We ran LDA on ordered Hf0.5Zr0.5Se2 (P2/m) (remark: doubtful: it includes the strain energy of another functional's geometry) and found that its mixing enthalpy with respect to R-3m ZrSe2 and R-3m HfSe2 is 0.396 meV atom⁻¹.